At the LAK level, the (10-10) surface of wurtzite InSb (space group P63mc) (12.1 Å film) (remark: doubtful: it includes the strain energy of another functional's geometry) shows a γ_surf of 0.38 J m⁻².
At the DFT-LDA level, a (100)-oriented ε-SnAg3 surface (space group Pmmn) (9.5 Å film) (remark: doubtful: it includes the strain energy of another functional's geometry) shows a γ_surf of 0.90 J m⁻².
According to revPBE, a (11-20)-oriented ZnCdS2 surface (space group P3m1) (3.9 Å film) (remark: doubtful: it includes the strain energy of another functional's geometry) has a γ_surf of 0.24 J m⁻².
According to PET-MAD-S 1.6 (machine-learned potential), a (010)-oriented BiAgS surface (space group Pnma) (6.6 Å film) has a γ_surf of 0.27 J m⁻².